First-principles data

Q: What does rVV10 give for ordered In0.5Ga0.5S0.25Se0.75 (Cm, #8)?
A: The K_0 is 30 GPa.

Q: What does GGA-PBEsol give for Pd2Ni (I4/mmm) (+2% uniaxial strain along [001])?
A: The lowest ω_opt(Γ) (< 0 if imaginary) is 126.7 cm⁻¹.

Q: What does HSEsol+SOC give for the Ba-Sr-Zn compound Ba2SrZn (P4mm, #99)?
A: The average volume per atom is 45.3 Å^3/atom.

Task: estimate the HSE result for the Pd-Al compound Pd3Al (Pm-3m, #221).
Answer: calculated band gap 0.00 eV

Task: estimate the r²SCAN result for Ra2ZnTeO6 (Fm-3m, #225) (remark: doubtful).
Answer: hole effective mass (harmonic mean over directions) 1.692 m_e

Task: estimate the PET-OMat-S (machine-learned potential) result for the Re-Cu-In compound ReCu4In (F-43m, #216).
Answer: VRH shear modulus G 45.74 GPa, Hill-averaged Young's modulus 125.0 GPa, c11 196.4 GPa, c12 135.9 GPa, c44 60.35 GPa and Poisson's ratio from the Hill-averaged bulk and shear moduli 0.366

Task: estimate the r²SCAN result for RbAuSe (Cmcm).
Answer: calculated band gap 2.14 eV

Task: estimate the PBEsol+DMFT result for the Ru-Cu compound Ru5Cu3 (P-6m2, #187).
Answer: max. long-lived d moment (PM state) 0.115 μ_B, maximum instantaneous local moment of a d shell 1.577 μ_B and mass enhancement factor 1.153

Q: What does HSE give for the Pt-Rh compound PtRh3 (Pm-3m, #221)?
A: The lowest ω_opt(Γ) (< 0 if imaginary) is 163.1 cm⁻¹.

Q: What does GGA-PBEsol give for dizinc stannate (Zn2SnO4) (I-42m, #121)?
A: The average volume per atom is 14.2 Å^3/atom.

Q: What does DD-r²SCANH give for ScBiSbInO6 (R3, #146) (at 2 gigapascals)?
A: The calculated band gap is 4.78 eV.

Q: What does PET-OMat-S (machine-learned potential) give for the Ti-Ir-Rh-Pb compound TiIrRhPb (I-4m2, #119)?
A: The enthalpy of formation is -0.31 eV atom⁻¹.

Task: estimate the HSE result for the Ta-Pd-In compound TaPd2In (P4/mmm, #123).
Answer: calculated band gap 0.00 eV

Task: estimate the SevenNet-l3i5 (machine-learned potential) result for ordered Cd0.5Zn0.5S (Pmn21, #31) (remark: without LO-TO splitting).
Answer: highest phonon wavenumber at q = 0 (without LO–TO splitting) 296 cm⁻¹

Q: What does r²SCAN give for MgZn2SeTe2 (P3m1, #156)?
A: The a-axis length is 4.288 Å, the cell length c is 10.57 Å, the density ρ is 4.828 g/cm³, the mean nearest-neighbour distance is 2.602 Å, the smallest first-neighbour distance of tellurium is 2.633 Å and the largest Te–ligand distance in the first coordination shell is 2.718 Å.

Q: What does GGA-PBEsol give for the lead cadmium sulfide Pb5CdS6 (C2/m, #12)?
A: The VRH shear modulus G is 28.23 GPa, the Hill-averaged Young's modulus is 73.30 GPa, the Poisson's ratio from the Hill-averaged bulk and shear moduli is 0.298, the longitudinal acoustic velocity (polycrystalline average) is 3.617 km/s and the aggregate shear-wave velocity V_S is 1.939 km/s.